DFT results

At the hybrid DFT (HSE06) level, interstitial oxygen near the interface between amorphous HfO2 and the underlying amorphous In3GaZn2O8 (4.3 Å into the amorphous In3GaZn2O8 from interface 2, bonded to 2 In + 2 Zn at charge +2, bonded to 3 In + 1 Zn at charge -2) (remark: one site in one model) shows a net spin moment (charge state -1) of 1 μB, a length of the O atom's shortest bond, to In (charge state -1) of 2.087 Å, an intrinsic atomic orbital (IAO) charge of the O atom (charge state -1) of -0.88 e and a largest Hirshfeld spin of one atom, on O (charge state -1) of 0.70 μB. At the hybrid DFT (HSE06) level, C on Si's site with added H near the interface of HfO2 on Si(001) (3.2 Å into the Si from interface 1, the upper (001) face of Si against HfO2) (remark: one site in one model; the passivant doesn't stay bonded at the defect; its depth differs with its charge) shows a net spin moment (charge state +1) of 0.00 μB.